Simulation summary

Compound & Theory & Mass density (ρ) [g cm⁻³] & Atomic density [atoms/nm³] & Average coordination number \\
\hline
GaSiTeSe glass (atomic ratio Ga:Si:Te:Se = 9:6:57.8:27.2) & a learned potential & 5.070 & 29.587 & 2.490 \\